First-principles data

[GLLB-SC] hexagonal ordered W0.5Mo0.5Te2 in P-6m2: me* = 0.47 m0